polar o-Hf₀.₅Zr₀.₅O₂ with 6.25% of the cations replaced by Al and 1.56% of the O sites left vacant as compensation, (111)-oriented film, ε = -1% (biaxial), one Hf₁₅Zr₁₅Al₂O₆₃ special quasirandom structure, monodomain, x1 along the long cell axis, x3 along P referenced to fluorite by r2SCAN meta-GGA (remark: not checked against measurements) => piezoelectric stress constant e33 -1.54 C/m2, piezoelectric stress constant e31 -1.54 C/m2, piezoelectric stress constant e32 -1.76 C/m2, piezoelectric stress constant e15 -0.16 C/m2, piezoelectric stress constant e24 0.91 C/m2
Gd-substituted wurtzite GaN (8.33% cation-site substitution), film orientation (0001), -1% biaxial strain, single quasi-random Ga₄₄Gd₄N₄₈ supercell, mono-domain by DFT (PBEsol) (remark: not checked against measurements) => piezoelectric stress constant e33 0.85 C/m2, piezoelectric stress constant e31 -0.56 C/m2, piezoelectric stress constant e15 -0.36 C/m2, e31,f -0.83 C/m2
polar orthorhombic (Pca21) Hf₀.₅Zr₀.₅O₂ with Ce on 3.12% of the cation sites, 0 GPa, Zr₁₆Hf₁₅CeO₆₄ quasirandom supercell, single configuration, single domain, 1-axis on the long axis, 3-axis on the polarization vector as defined from cubic fluorite by DFT (PBEsol) (remark: not checked against measurements) => piezoelectric stress constant e33 -1.50 C/m2, piezoelectric stress constant e31 -1.53 C/m2, piezoelectric stress constant e32 -1.60 C/m2, piezoelectric stress constant e15 -0.22 C/m2, piezoelectric stress constant e24 0.73 C/m2
polar orthorhombic (Pca21) HfO₂ with Sn on 25% of the cation sites, 0 GPa, Hf₂₄Sn₈O₆₄ quasirandom supercell, single configuration, single domain, 1-axis on the long axis, 3-axis on the polarization vector as defined from cubic fluorite by DFT (PBEsol) (remark: not checked against measurements) => piezoelectric stress constant e33 -2.56 C/m2, piezoelectric stress constant e31 -4.12 C/m2, piezoelectric stress constant e32 -2.15 C/m2, piezoelectric stress constant e15 -0.66 C/m2, piezoelectric stress constant e24 0.24 C/m2
wurtzite AlN with Yb on 33.3% of the cation sites, stress-free, one quasi-random Al32Yb16N48 cell, single domain by r2SCAN meta-GGA (remark: not checked against measurements) => piezoelectric stress constant e33 2.12 C/m2, piezoelectric stress constant e31 -0.73 C/m2, piezoelectric stress constant e15 -0.32 C/m2, e31,f -1.89 C/m2
zinc- and titanium-codoped wurtzite AlN, with 8.33% and 8.33% of cation sites occupied, respectively, film orientation (0001), -2% biaxial strain, single quasi-random Al₄₀Zn₄Ti₄N₄₈ supercell, mono-domain by r²SCAN+rVV10 (remark: not checked against measurements) => piezoelectric stress constant e33 1.29 C/m2, piezoelectric stress constant e31 -0.71 C/m2, piezoelectric stress constant e15 -0.40 C/m2, e31,f -1.11 C/m2
strontium- and tin-codoped wurtzite AlN, with 12.5% and 12.5% of cation sites occupied, respectively, zero stress, one Al₃₆Sr₆Sn₆N₄₈ special quasirandom structure (SQS), single-domain by r2SCAN meta-GGA (remark: not checked against measurements) => piezoelectric stress constant e33 1.06 C/m2, piezoelectric stress constant e31 -0.49 C/m2, piezoelectric stress constant e15 -0.35 C/m2, e31,f -0.85 C/m2
La-substituted wurtzite Ga₀.₇₅Sc₀.₂₅N (12.5% cation-site substitution), zero stress, one Ga₃₀Sc₁₂La₆N₄₈ special quasirandom structure (SQS), single-domain by r²SCAN+rVV10 (remark: not checked against measurements) => piezoelectric stress constant e33 1.91 C/m2, piezoelectric stress constant e31 -0.59 C/m2, piezoelectric stress constant e15 -0.39 C/m2, e31,f -1.61 C/m2
zinc- and tin-codoped wurtzite AlN, with 8.33% and 8.33% of cation sites occupied, respectively, zero stress, one Al₄₀Zn₄Sn₄N₄₈ special quasirandom structure (SQS), single-domain by DFT (PBEsol) (remark: not checked against measurements) => piezoelectric stress constant e33 1.62 C/m2, piezoelectric stress constant e31 -0.66 C/m2, piezoelectric stress constant e15 -0.38 C/m2, e31,f -1.18 C/m2
w-GaN with 18.8% Ti and 6.25% compensating vacancies on the cation sublattice, zero stress, one Ga₃₆Ti₉N₄₈ special quasirandom structure (SQS), single-domain by HSE06 hybrid DFT (remark: not checked against measurements) => piezoelectric stress constant e33 1.02 C/m2, piezoelectric stress constant e31 -0.28 C/m2, piezoelectric stress constant e15 -0.15 C/m2, e31,f -0.61 C/m2
Sc-substituted wurtzite GaN (33.3% cation-site substitution), film orientation (0001), +1% biaxial strain, single quasi-random Ga₃₂Sc₁₆N₄₈ supercell, mono-domain by DFT (PBEsol) (remark: not checked against measurements) => piezoelectric stress constant e33 2.08 C/m2, piezoelectric stress constant e31 -0.50 C/m2, piezoelectric stress constant e15 -0.20 C/m2, e31,f -1.72 C/m2
beryllium- and hafnium-codoped wurtzite AlN, with 8.33% and 8.33% of cation sites occupied, respectively, zero stress, one Al₄₀Be₄Hf₄N₄₈ special quasirandom structure (SQS), single-domain by r²SCAN+rVV10 (remark: not checked against measurements) => piezoelectric stress constant e33 1.80 C/m2, piezoelectric stress constant e31 -0.70 C/m2, piezoelectric stress constant e15 -0.27 C/m2, e31,f -1.39 C/m2
polar o-ZrO₂ with 3.12% of the cations replaced by Sr and 1.56% of the O sites left vacant as compensation, (001)-oriented film, ε = +3% (biaxial), one Zr₃₁SrO₆₃ special quasirandom structure, monodomain, x1 along the long cell axis, x3 along P referenced to fluorite by r²SCAN+rVV10 (remark: not checked against measurements) => piezoelectric stress constant e33 -2.52 C/m2, piezoelectric stress constant e31 -3.90 C/m2, piezoelectric stress constant e32 -2.69 C/m2, piezoelectric stress constant e15 -0.74 C/m2, piezoelectric stress constant e24 0.35 C/m2
wurtzite GaN with Zn on 4.17% of the cation sites and Sn on 4.17% of the cation sites, stress-free, one quasi-random Ga44Zn2Sn2N48 cell, single domain by DFT-LDA (remark: not checked against measurements) => piezoelectric stress constant e33 0.85 C/m2, piezoelectric stress constant e31 -0.48 C/m2, piezoelectric stress constant e15 -0.33 C/m2, e31,f -0.70 C/m2
wurtzite AlN with Ca on 12.5% of the cation sites and compensating vacancies on 4.17% of the N sites, stress-free, one quasi-random Al42Ca6N46 cell, single domain by DFT-LDA (remark: not checked against measurements) => piezoelectric stress constant e33 1.84 C/m2, piezoelectric stress constant e31 -0.69 C/m2, piezoelectric stress constant e15 -0.45 C/m2, e31,f -1.43 C/m2
polar o-ZrO₂ with 3.12% of the cations replaced by Mg and 1.56% of the O sites left vacant as compensation, (111)-oriented film, ε = -2% (biaxial), one Zr₃₁MgO₆₃ special quasirandom structure, monodomain, x1 along the long cell axis, x3 along P referenced to fluorite by DFT-LDA (remark: not checked against measurements) => piezoelectric stress constant e33 -2.32 C/m2, piezoelectric stress constant e31 -0.79 C/m2, piezoelectric stress constant e32 -1.89 C/m2, piezoelectric stress constant e15 -0.12 C/m2, piezoelectric stress constant e24 0.79 C/m2
calcium- and hafnium-codoped wurtzite AlN, with 8.33% and 8.33% of cation sites occupied, respectively, film orientation (0001), 0% biaxial strain, single quasi-random Al₄₀Ca₄Hf₄N₄₈ supercell, mono-domain by r²SCAN+rVV10 (remark: not checked against measurements) => piezoelectric stress constant e33 1.73 C/m2, piezoelectric stress constant e31 -0.65 C/m2, piezoelectric stress constant e15 -0.35 C/m2, e31,f -1.35 C/m2
La-substituted wurtzite GaN (16.7% cation-site substitution), film orientation (0001), -2% biaxial strain, single quasi-random Ga₄₀La₈N₄₈ supercell, mono-domain by r2SCAN meta-GGA (remark: not checked against measurements) => piezoelectric stress constant e33 0.56 C/m2, piezoelectric stress constant e31 -0.65 C/m2, piezoelectric stress constant e15 -0.56 C/m2, e31,f -0.85 C/m2
polar orthorhombic (Pca21) ZrO2 with Se on 1.56% of the anion sites, zero stress, Zr₃₂O₆₃Se supercell, single domain, axis 1 ∥ long axis, axis 3 ∥ P (fluorite reference) by DFT-LDA (remark: not checked against measurements) => piezoelectric stress constant e33 -1.77 C/m2, piezoelectric stress constant e31 -1.21 C/m2, piezoelectric stress constant e32 -1.71 C/m2, piezoelectric stress constant e15 -0.20 C/m2, piezoelectric stress constant e24 0.78 C/m2
Mg-substituted wurtzite ZnO (75% cation-site substitution), zero stress, one Mg₃₆Zn₁₂O₄₈ special quasirandom structure (SQS), single-domain by HSE06 hybrid DFT (remark: not checked against measurements) => piezoelectric stress constant e33 1.60 C/m2, piezoelectric stress constant e31 -0.63 C/m2, piezoelectric stress constant e15 -0.40 C/m2, e31,f -1.59 C/m2
wurtzite AlN with 16.7% Sc on the cation sublattice, the Sc atoms occupying only every other basal plane, unstrained single-domain Al₄₀Sc₈N₄₈ supercell by DFT (PBEsol) => piezoelectric stress constant e33 1.90 C/m2, piezoelectric stress constant e31 -0.66 C/m2, piezoelectric stress constant e15 -0.32 C/m2, e31,f -1.51 C/m2
polar orthorhombic (Pca21) ZrO₂, (101) film, -1% biaxial strain, single domain, axis 1 = long axis, axis 3 ∥ P (fluorite reference) by DFT-LDA (remark: not checked against measurements) => piezoelectric stress constant e33 -1.95 C/m2, piezoelectric stress constant e31 -1.13 C/m2, piezoelectric stress constant e32 -1.91 C/m2, piezoelectric stress constant e15 -0.18 C/m2, piezoelectric stress constant e24 0.75 C/m2
wz-Al₀.₆₇Sc₀.₃₃N with O impurities on 6.25% of anion lattice sites, compensated by vacancies on 2.08% of cation lattice sites, zero stress, one Al₃₁Sc₁₆N₄₅O₃ special quasirandom structure (SQS), single-domain by DFT-LDA (remark: not checked against measurements) => piezoelectric stress constant e33 2.67 C/m2, piezoelectric stress constant e31 -0.73 C/m2, piezoelectric stress constant e15 -0.26 C/m2, e31,f -2.64 C/m2
polar orthorhombic (Pca21) Hf0.5Zr0.5O2 with Ca on 3.12% of the cation sites and compensating vacancies on 1.56% of the O sites, (111) film at +2% biaxial strain, one quasi-random Zr16Hf15CaO63 cell, single domain, axis 1 the long one and 3 along the polarization as counted from fluorite by r2SCAN meta-GGA (remark: not checked against measurements) => piezoelectric stress constant e33 -1.18 C/m2, piezoelectric stress constant e31 -2.39 C/m2, piezoelectric stress constant e32 -1.81 C/m2, piezoelectric stress constant e15 -0.41 C/m2, piezoelectric stress constant e24 0.67 C/m2